Formula & System & Functional & Remark & Log10 of the net rate per site in s⁻¹, ignoring competing reactions (150 °C) & Log10 of the net rate per site in s⁻¹, ignoring competing reactions (250 °C) & Log10 of the net rate per site in s⁻¹, ignoring competing reactions (350 °C) \\
\hline
amorphous Al2O3 with 7.2 OH per nm² & reaction O-H* + AlMe2(OiPr) → O-AlMe(OiPr)* + CH4 (AlMe2(OiPr) = isopropoxodimethylaluminium) at a full inhibitor layer of (dimethylamino)trimethylsilane (bound by SiMe3(NMe2) + H* → SiC3H9* + C2H7N; 2.7 per nm²), less one molecule per cell,, 1.11 nm² cell, gas at 10 Pa & transition-state theory on HSE06-D3(BJ)//r²SCAN+rVV10 & not checked against measurements; one patch of a glass that a learned potential made; the slab has a lower form; with estimated vibrations & 4.3 & 4.3 & 4.3 \\